Computed values

Formula & Space group & System & Theory & Result \\
\hline
V₂MoCr & No. 225 & +1.5% strain applied along the [110] axis & MACE-MPA-0 (machine-learned potential) & energy relative to the unstrained cell 1.368 meV/atom; uniaxial stress, positive in tension 2.203 GPa \\
CdZn₂Te₃ & No. 156 & - & SCAN & calculated smallest direct gap 1.109 eV \\